Relaxed structures from a DFT study of gaseous SbMe2(OSiMe3); name: dimethyl(trimethylsiloxo)antimony

They can include metastable forms and fragments. An ion may have rearranged or come apart. Learned potentials proposed many of the starting structures.

The neutral form of SbMe2(OSiMe3) (5 C, 15 H, 1 O, 1 Sb and 1 Si atoms, singlet), relaxed in ωB97X-D3(BJ):
23
pbc="F F F"
Sb -0.811 -1.807 -0.276
C -2.529 -2.109 0.942
H -3.166 -2.895 0.51
H -3.093 -1.167 0.995
H -2.229 -2.411 1.955
C -1.912 -0.99 -1.909
H -2.543 -0.17 -1.536
H -1.227 -0.602 -2.675
H -2.55 -1.765 -2.363
C 1.444 0.874 -1.453
Si 1.012 0.748 0.367
C 2.388 -0.158 1.254
C 0.781 2.45 1.095
O -0.407 -0.067 0.54
H 0.652 1.397 -2.013
H 2.386 1.427 -1.6
H 1.576 -0.125 -1.904
H 2.525 -1.172 0.842
H 2.165 -0.257 2.328
H 3.346 0.377 1.153
H 1.706 3.044 1.013
H -0.023 2.994 0.574
H 0.51 2.385 2.161

The cation of SbMe2(OSiMe3) (5 C, 15 H, 1 O, 1 Sb and 1 Si atoms, charge +1, doublet), relaxed in ωB97X-D3(BJ):
23
pbc="F F F"
Sb -1.222 -1.399 -0.51
C -1.355 -2.054 1.492
H -2.076 -2.882 1.536
H -1.713 -1.188 2.069
H -0.369 -2.377 1.848
C -3.144 -1.063 -1.29
H -3.635 -0.359 -0.6
H -3.049 -0.617 -2.288
H -3.693 -2.013 -1.338
C 1.934 0.993 -1.781
Si 1.075 0.884 -0.143
C 1.857 -0.408 0.951
C 0.873 2.515 0.703
O -0.52 0.341 -0.463
H 1.415 1.69 -2.457
H 2.964 1.361 -1.646
H 1.996 0.011 -2.278
H 1.878 -1.406 0.479
H 1.358 -0.485 1.931
H 2.908 -0.138 1.146
H 1.862 2.944 0.932
H 0.338 3.231 0.059
H 0.319 2.419 1.649

The anion of SbMe2(OSiMe3) (5 C, 15 H, 1 O, 1 Sb and 1 Si atoms, charge -1, doublet), relaxed in ωB97X-D3(BJ):
23
pbc="F F F"
Sb -0.815 -2.202 -0.444
C -2.484 -2.248 0.912
H -3.389 -2.628 0.411
H -2.639 -1.218 1.262
H -2.258 -2.897 1.773
C -1.823 -1.012 -1.931
H -2.059 -0.044 -1.464
H -1.164 -0.846 -2.797
H -2.745 -1.506 -2.275
C 1.347 0.866 -1.413
Si 0.841 0.743 0.415
C 2.307 -0.094 1.282
C 0.831 2.532 1.051
O -0.554 0.015 0.648
H 0.565 1.38 -1.997
H 2.294 1.42 -1.54
H 1.478 -0.141 -1.846
H 2.42 -1.128 0.915
H 2.132 -0.144 2.37
H 3.256 0.444 1.108
H 1.802 3.033 0.891
H 0.051 3.119 0.536
H 0.606 2.555 2.132

The neutral form of SbMe(OSiMe3) (4 C, 12 H, 1 O, 1 Sb and 1 Si atoms, doublet), relaxed in ωB97X-D3(BJ):
19
pbc="F F F"
Sb 0.051 -0.806 2.36
C 1.027 -2.699 2.441
H 2.053 -2.599 2.058
H 0.483 -3.42 1.813
H 1.059 -3.07 3.476
C 0.319 0.087 -2.308
Si -0.195 0.544 -0.575
C -2.052 0.743 -0.471
C 0.626 2.14 -0.046
O 0.287 -0.683 0.421
H -0.153 -0.858 -2.62
H 1.411 -0.042 -2.371
H 0.025 0.869 -3.027
H -2.403 1.544 -1.143
H -2.566 -0.189 -0.757
H -2.37 1.003 0.552
H 0.337 2.972 -0.709
H 1.723 2.048 -0.075
H 0.338 2.416 0.981

The cation of SbMe(OSiMe3) (4 C, 12 H, 1 O, 1 Sb and 1 Si atoms, charge +1, singlet), relaxed in ωB97X-D3(BJ):
19
pbc="F F F"
Sb -0.403 -2.011 1.321
C 1.369 -3.086 1.602
H 2.106 -2.42 2.081
H 1.763 -3.365 0.61
H 1.209 -3.984 2.215
C 0.053 0.577 -2.216
Si -0.278 0.76 -0.407
C -2.092 0.718 0.006
C 0.607 2.176 0.386
O 0.399 -0.661 0.322
H -0.444 -0.311 -2.637
H 1.133 0.5 -2.416
H -0.326 1.459 -2.758
H -2.588 1.6 -0.431
H -2.601 -0.167 -0.411
H -2.281 0.757 1.092
H 0.253 3.128 -0.043
H 1.692 2.114 0.212
H 0.43 2.214 1.472

The anion of SbMe(OSiMe3) (4 C, 12 H, 1 O, 1 Sb and 1 Si atoms, charge -1, singlet), relaxed in ωB97X-D3(BJ):
19
pbc="F F F"
Sb -0.839 -1.861 1.871
C 1.279 -1.877 2.385
H 1.736 -0.877 2.319
H 1.83 -2.57 1.73
H 1.375 -2.235 3.426
C 0.101 0.153 -2.437
Si -0.403 0.15 -0.616
C -2.082 0.998 -0.506
C 0.837 1.227 0.306
O -0.434 -1.379 -0.103
H -0.613 -0.437 -3.036
H 1.099 -0.299 -2.561
H 0.133 1.178 -2.848
H -2.041 2.033 -0.89
H -2.836 0.442 -1.088
H -2.414 1.024 0.544
H 0.837 2.26 -0.083
H 1.856 0.819 0.208
H 0.579 1.252 1.377
